First-principles data

HfZrO4 in Pc, Al on Hf's site next to Y on Zr's site, polar orthorhombic phase, Hf and Zr in alternate (001) planes, charge -1, spin 1/2, about C1 symmetry, nucleus: Hf with 7 O at 2.02 to 2.37 Å, 2.37 Å from the atom with the most spin | HSE06 hybrid DFT (remark: this charge is never the stable one) | net spin on the atom (in its Voronoi cell): -0.010 electrons | net d spin on the atom (in its PAW sphere): -0.009 electrons